Computed values

Q: What does r2SCAN with independent particles and HSE06's gap, at 365 nm give for AcGaO3 (space group Pm-3m, No. 221) (gap: HSE06, wavelength: 365, thickness: 500)?
A: The refractive index n at 365 nm (below the direct band gap) is 2.12 and the refractive-index anisotropy Δn at 365 nm (when below the direct energy gap) is 0.000.